First-principles data

A Li-for-Ga substitution neighboring an Al-for-Ga substitution in beta-gallium(III) oxide (C2/m, no. 12) (charge 0, spin 1, on the Ga site with 4 O at a mean 1.84 Å and the Ga site with 6 O at a mean 2.00 Å, about C1 symmetry, nucleus: Li with 4 O at 1.84 to 1.98 Å, part of the defect, 1.96 Å from the atom with the most spin) was studied in r²SCAN on HSE06 geometries, where its isotropic ⁷Li hyperfine coupling a equals -2.94 MHz, its axial ⁷Li hyperfine coupling b (A∥ = a + 2b) equals -0.94 MHz, its quadrupole coupling eQVzz/h of ⁷Li equals 0.25 MHz and its net spin on the atom (in its Voronoi cell) equals -0.009 electrons.

Li on Al's site in wurtzite AlN (P63mc) (charge 0, spin 1, about Cs symmetry, nucleus: Li with 4 N at 1.90 to 2.29 Å, part of the defect, 2.2 Å from the atom with the most spin) was studied in DD-PBE0 on HSE06 geometries, where its isotropic ⁷Li hyperfine coupling a equals -8.51 MHz, its axial ⁷Li hyperfine coupling b (A∥ = a + 2b) equals -1.46 MHz, its quadrupole coupling eQVzz/h of ⁷Li equals 0.43 MHz and its net spin on the atom (in its Voronoi cell) equals 0.061 electrons.